SnZrSe4 (#12)
functional: r2SCAN+D3(BJ)
N(E) within ~0.2 eV of E_F: 0.170 states/eV per atom

AlZn2Pt5 (#55), (100)-oriented surface, film thickness 13.5 Å
functional: HISS
computed band-gap energy: 0.0 eV

CsRb4F5 (C2/m), (010) surface, 8.0 Å film
functional: HSE06
computed band-gap energy: 6.0 eV

Ti2VB2 (P4/mbm)
functional: PBEsol
N(E) within ~0.4 eV of E_F: 0.879 states/eV per atom

Cu2Ag3Co3 (#160)
functional: r2SCAN+rVV10
N(E) within ~0.4 eV of E_F: 0.568 states/eV per atom
spin polarisation near the Fermi level: -53.89 %
maximum local spin moment: 2.049 μ_B

Nb2Te3 (P21/m), (010) surface, 7.2 Å film
functional: PBEsol
surface energy per unit area: 0.9 J m-2

TaMn3Cr2 (Cmmm)
functional: PBEsol
atomic volume: 12 A^3/atom

Al2PdTi3, thin film exposing the (100) face, thickness ≈ 10 Å, indexed as {110} in the underlying tetragonal cell, Zn substituted for the outermost Al
functional: PBEsol
N(E) within ~0.2 eV of E_F: 1.064 states/eV per atom
spin polarisation near the Fermi level: -7.92 %
maximum local spin moment: 0.932 μ_B